monoclinic β-Ga2O3 (C2/m) with 1.67% of the Ga atoms replaced by Y (6.3×10²⁰ cm⁻³), periodic array of neutral dopants, site beside 6 O, at the undoped r2SCAN lattice by r²SCAN (remark: not checked against measurements) -> average linear lattice strain if the cell were allowed to relax 0.271 %, lattice strain along a if the cell were freed 0.319 %, lattice strain along b if the cell were freed 0.347 %, lattice strain normal to a and b if the cell were freed 0.146 %, ratio of linear lattice strain to dopant concentration, ε/N 4.27 Å³, calculated ΔEg from dopant-induced strain only -0.064 eV
cubic ZnS (F-43m) with Al on 1.56% of the Zn sites (4.0×10²⁰ cm⁻³), periodic array of neutral dopants, at the undoped r2SCAN lattice by r²SCAN (remark: not checked against measurements) -> average linear lattice strain if the cell were allowed to relax 0.152 %, ratio of linear lattice strain to dopant concentration, ε/N 3.81 Å³, calculated ΔEg from dopant-induced strain only -0.021 eV
Sb-substituted diamond (Fd-3m, Sb/(Sb+C) = 0.781%, Sb content 1.4×10²¹ cm⁻³), periodic array of neutral dopants, at the undoped r2SCAN lattice by r²SCAN -> average linear lattice strain if the cell were allowed to relax 0.859 %, ratio of linear lattice strain to dopant concentration, ε/N 6.20 Å³
Ce-doped InGaZnO4 (R3m, 11.1% of In sites substituted, 1.4×10²¹ cm⁻³), crystal with Ga and Zn in separate layers, periodic array of neutral dopants, at the undoped r2SCAN lattice by r²SCAN (remark: not checked against measurements) -> average linear lattice strain if the cell were allowed to relax 0.450 %, stress-free strain along c -0.095 %, lattice strain perpendicular to the c axis upon cell relaxation 0.723 %, ratio of linear lattice strain to dopant concentration, ε/N 3.30 Å³, calculated ΔEg from dopant-induced strain only -0.038 eV
boron-doped P6₃mc ZnO with 1.39% substitution on the zinc sublattice (5.9×10²⁰ dopant atoms/cm³), periodic array of neutral dopants, at the undoped r2SCAN lattice by r²SCAN (remark: not checked against measurements) -> average linear lattice strain if the cell were allowed to relax -0.252 %, stress-free strain along c -0.207 %, lattice strain perpendicular to the c axis upon cell relaxation -0.274 %, ratio of linear lattice strain to dopant concentration, ε/N -4.28 Å³, calculated ΔEg from dopant-induced strain only 0.010 eV
2H-WS2 (space group P63/mmc) doped with 2.3×10²¹ cm⁻³ antimony occupying 6.25% of the sulfur sites, bulk layered crystal, periodic array of neutral dopants, at the undoped r2SCAN+rVV10 lattice by r2SCAN+rVV10 (remark: not checked against measurements) -> average linear lattice strain if the cell were allowed to relax 1.017 %, stress-free strain along c 2.146 %, lattice strain perpendicular to the c axis upon cell relaxation 0.453 %, ratio of linear lattice strain to dopant concentration, ε/N 4.43 Å³, calculated ΔEg from dopant-induced strain only 0.106 eV
wurtzite CdS (P63mc) with Cl on 2.78% of the S sites (5.5×10²⁰ cm⁻³), periodic array of neutral dopants, at the undoped r2SCAN+rVV10 lattice by r²SCAN (remark: not checked against measurements) -> average linear lattice strain if the cell were allowed to relax 0.270 %, stress-free strain along c 0.366 %, lattice strain perpendicular to the c axis upon cell relaxation 0.222 %, ratio of linear lattice strain to dopant concentration, ε/N 4.87 Å³, calculated ΔEg from dopant-induced strain only -0.023 eV
cubic SrTiO3 (Pm-3m) with La on 12.5% of the Sr sites (2.1×10²¹ cm⁻³), periodic array of neutral dopants, at the undoped r2SCAN lattice by r²SCAN (remark: not checked against measurements; forms that distort the whole host were lower) -> average linear lattice strain if the cell were allowed to relax 0.091 %, ratio of linear lattice strain to dopant concentration, ε/N 0.43 Å³, calculated ΔEg from dopant-induced strain only -0.006 eV
cubic SrTiO3 (Pm-3m) with Ce on 12.5% of the Ti sites (2.1×10²¹ cm⁻³), periodic array of neutral dopants, at the undoped r2SCAN lattice by r²SCAN (remark: not checked against measurements; forms that distort the whole host were lower) -> average linear lattice strain if the cell were allowed to relax 1.747 %, ratio of linear lattice strain to dopant concentration, ε/N 8.33 Å³, calculated ΔEg from dopant-induced strain only -0.117 eV
silicon-doped c-SrTiO3 (Pm-3m) (Si on 12.5% of Ti sites, 2.1×10²¹ Si atoms per cm³), periodic array of neutral dopants, at the undoped r2SCAN lattice by r²SCAN (remark: not checked against measurements) -> average linear lattice strain if the cell were allowed to relax -0.745 %, ratio of linear lattice strain to dopant concentration, ε/N -3.56 Å³, calculated ΔEg from dopant-induced strain only 0.050 eV
ZnTe (space group F-43m) doped with 5.6×10²⁰ cm⁻³ Br occupying 3.12% of the Te sublattice, periodic array of neutral dopants, at the undoped r2SCAN+rVV10 lattice by r²SCAN (remark: not checked against measurements; rough, as the carriers share unlike valleys) -> average linear lattice strain if the cell were allowed to relax 0.120 %, ratio of linear lattice strain to dopant concentration, ε/N 2.16 Å³, calculated ΔEg from dopant-induced strain only -0.018 eV
2H-MoS2 (P63/mmc) with Se on 2.08% of the S sites (7.7×10²⁰ cm⁻³), bulk layered crystal, periodic array of neutral dopants, at the undoped r2SCAN+rVV10 lattice by r2SCAN+rVV10 (remark: not checked against measurements) -> average linear lattice strain if the cell were allowed to relax 0.113 %, stress-free strain along c 0.182 %, lattice strain perpendicular to the c axis upon cell relaxation 0.079 %, ratio of linear lattice strain to dopant concentration, ε/N 1.48 Å³, calculated ΔEg from dopant-induced strain only 0.008 eV